Q: What does the study of a defect (r2SCAN, against HSE06's band edges) give for a vacancy on the O sublattice in Rb3TlO3 in P21/c?
A: The O vacancy formation energy under O-poor conditions with the Fermi level at mid-gap is 0.16 eV.